{"formula": "WReS3Te", "sg": "P3m1", "xc": "r2SCAN", "density of electronic states g(E) within roughly 0.2 eV on either side of the Fermi level [states/eV per atom]": 0.291, "spin polarization near the Fermi level [%]": 49.79, "maximum site-projected spin moment [Bohr magnetons]": 0.594}
{"formula": "niobium titanium oxide (Nb3TiO8)", "sg": "P2/m", "xc": "MACE-MPA-0 (machine-learned potential)", "lowest optical-branch frequency at the BZ center (negative for an imaginary mode) [cm^-1]": 52.96}
{"formula": "manganese nickel phosphide (MnNiP)", "sg": "P-62m", "xc": "SevenNet-l3i5 (machine-learned potential)", "cell volume per atom [Å³ per atom]": 11.4}
{"formula": "lutetium hexaboride", "sg": "Pm-3m", "xc": "BLYP", "E_form [eV atom⁻¹]": -0.31}